monoclinic B₂NAs in #12, -3% biaxial strain in the (001) plane, other dimensions held by rVV10 -> average nearest-neighbor distance ⟨d_NN⟩ 1.624 Å, minimum distance from N to its nearest neighbors 1.441 Å, longest N bond length in the first coordination shell 1.508 Å
trigonal Al₃P₂As in #156, on the lattice of Ga3P2As by DFT (PBEsol) -> average nearest-neighbor distance ⟨d_NN⟩ 2.370 Å, average distance from the Al site to its 4 nearest neighbors 2.386 Å
monoclinic Sn₃ZrO₈ in #3, on the lattice of Sn3GeO8 by DFT (PBEsol) -> average nearest-neighbor distance ⟨d_NN⟩ 1.995 Å, average distance from the Zr site to its 6 nearest neighbors 2.064 Å
monoclinic MnCdSeTe in #8, +1.5% uniaxial strain along [100], other dimensions held by DFT (PBEsol) -> average nearest-neighbor distance ⟨d_NN⟩ 2.568 Å, minimum distance from Cd to its nearest neighbors 2.658 Å, longest Cd bond length in the first coordination shell 2.818 Å
orthorhombic MoWTe₄ in #31, +1% biaxial strain in the (001) plane, other dimensions held by PBE+D3(BJ) -> average nearest-neighbor distance ⟨d_NN⟩ 2.744 Å, minimum distance from Mo to its nearest neighbors 2.715 Å, longest Mo bond length in the first coordination shell 2.882 Å
orthorhombic ZrHfGe₂O₈ in #25, on the lattice of HfZrTi2O8 by DFT (PBEsol) -> average nearest-neighbor distance ⟨d_NN⟩ 1.965 Å, average distance from the Ge site to its 4 nearest neighbors 1.934 Å
hexagonal ZnHgS₂ in #186, +2.25% uniaxial strain along [1-100], other dimensions held by DFT (r2SCAN) -> average nearest-neighbor distance ⟨d_NN⟩ 2.402 Å, minimum distance from S to its nearest neighbors 2.324 Å, longest S bond length in the first coordination shell 2.556 Å
β-germanium(IV) nitride, +3% biaxial strain in the (0001) plane, other dimensions held by DFT (PBE) -> average nearest-neighbor distance ⟨d_NN⟩ 1.883 Å, minimum distance from N to its nearest neighbors 1.880 Å, longest N bond length in the first coordination shell 1.910 Å